Computed values

1. sapphire (Al$_{2}$O$_{3}$), S dopant on an O site, neutral: DFT (PBEsol) shortest S–Al distance around S (×2) 2.09 Å, S–Al bond-stretching stiffness for each of the 2 Al atoms closest to S 15.7 eV/Å², sulfur–aluminum separation for the 3rd to 4th closest neighbouring aluminum atoms 2.18 Å, S–Al bond-stretching force constant k (3rd–4th closest Al atoms) 10.3 eV/Å²
2. wurtzite AlN (P63mc), S on N's site, charge +1: hybrid DFT (HSE06) shortest S–Al distance around S (×3) 2.19 Å, S–Al bond-stretching stiffness for each of the 3 Al atoms closest to S 10.4 eV/Å², 4th shortest S–Al interatomic distance 2.25 Å, spring constant along the line from sulfur to the 4th closest aluminum atom 7.1 eV/Å²